Crystal	Symmetry	System	Functional	Result
MgSn3O4	Pmm2	-	PBE+D3(BJ)	electron effective mass m* 0.41 m_0
In6P3SbAs2	P31m, no. 157	O-for-P substitution, 1-in-9 replacement	PBEsol	lattice parameter a 7.362 Å; c-axis lattice parameter 6.954 Å; mean dopant-site bond length (CN = 4) 2.319 Å; relative variation of the volume per atom -2.033 %
InGa2P3	Cm	Ge substituting for P (next to 3 Ga and 1 In), under -3.6% of biaxial strain in the (11-20) plane ({110} on the underlying cubic axes), 1 in 12	r2SCAN	substitution energy E_sub 1.69 eV
Li2PbTa2O7	I4/mmm, no. 139	Zn-for-Li substitution, 1-in-4 replacement	PBEsol	calculated largest spacing between adjacent energy levels near the Fermi level 2.517 eV; calculated electronic gap between occupied and empty levels 0.000 eV